Simulation summary

m-HfO<sub>2</sub> (-111) slab in vacuum (P21/c, 6 cation layers), with 2 H2O taken up on each face, doped with 1 Ti for Hf per 44 Å² cell, dopants in the second cation layer / LDA on r2SCAN+rVV10 geometries (remark: not checked against measurements) / solution energy relative to rutile TiO<sub>2</sub> and monoclinic HfO<sub>2</sub> 0.313 eV per Ti